Simulation summary

| crystal | symmetry | theory | result |
|---|---|---|---|
| TiCoAl2 | Fm-3m | PW91 | volume 13.9 Å^3/atom |
| Cd2SbBr | P3m1 | PET-OMat-S (machine-learned potential) | frequency of the lowest Γ-point optical mode (negative values denote imaginary frequencies) 15.56 1/cm |